Simulation summary

Crystal  Symmetry  Theory  Remark  Alloy formation enthalpy from the Pnma parent compounds Sb2S3 and P2S3 [meV per atom]
SbPS3  Pmn21  TM  doubtful: it includes the strain energy of another functional's geometry  49.40
monoclinic Sb7PS12  Pm, No. 6  r2SCAN+D3(BJ)  doubtful: the cell and its end members may not have kept one structure  16.49